Task: estimate the LDA result for MoHfS4 (P-6m2) (on the lattice of MoReS4).
Answer: density of states within about 0.2 eV of the Fermi level 0.191 states/eV per atom

Q: What does LDA give for FeWS3Se (P3m1) (at 0.5 GPa)?
A: The density of states within about 0.2 eV of the Fermi level is 0.529 states/eV per atom, the spin polarisation near the Fermi level is -40.37 % and the largest spin moment on one atom is 1.443 μB.